1. AlTaW4 (Cmmm): PET-OMAD-S (machine-learned potential) lowest optical phonon at the zone centre (negative if imaginary) 119.0 cm⁻¹
2. CuPS (Pmn2_1): HSE06 lowest optical phonon at the zone centre (negative if imaginary) 90.54 cm⁻¹
3. Cs2SnCl2I2 (I4/mmm), -0.8% biaxial strain in the (100) plane: HSE06 lowest optical phonon at the zone centre (negative if imaginary) -79.33 cm⁻¹
4. Ni2ZnGe (P4/mmm): PBEsol lowest optical phonon at the zone centre (negative if imaginary) 81.33 cm⁻¹
5. RbK4CuO2Se (P4/mmm): MACE-MPA-0 (machine-learned potential) lowest optical phonon at the zone centre (negative if imaginary) 48.38 cm⁻¹
6. AlGa3N3As (Cm), on the lattice of AlGa3N3P: r2SCAN lowest optical phonon at the zone centre (negative if imaginary) 79.48 cm⁻¹
7. Bi2OS2 (Ibam): r2SCAN lowest optical phonon at the zone centre (negative if imaginary) -81.21 cm⁻¹, mean electronic relative permittivity 10.77, long-wavelength refractive index (mean over directions) 3.282
8. Au2CdSiSe2Te2 (C2): SevenNet-0+D3(BJ) (machine-learned potential) lowest optical phonon at the zone centre (negative if imaginary) 19.37 cm⁻¹